First-principles data

1. Rb3AgBr4 (space group Pm-3m): PBEsol (remark: doubtful: the cell and its end members may not have kept one structure) mixing energy relative to RbBr and AgBr in the Fm-3m structure 121.5 meV/atom
2. RbAg3Br4 (space group Pm-3m): LDA (remark: doubtful: it includes the strain energy of another functional's geometry) mixing energy relative to RbBr and AgBr in the Fm-3m structure 146.7 meV/atom
3. RbAgBr2 (space group P4/mmm): LDA (remark: doubtful: it includes the strain energy of another functional's geometry) mixing energy relative to RbBr and AgBr in the Fm-3m structure 178.7 meV/atom